DFT results

With r2SCAN+rVV10, we obtain for In2Te5(I) (Cc) an incompressibility of 19 GPa. With r2SCAN+rVV10, we obtain for PdLa2Se3 (Pnma, #62) a max. principal κ_L (300 K, BTE, r2SCAN) of 1.02 W m⁻¹ K⁻¹.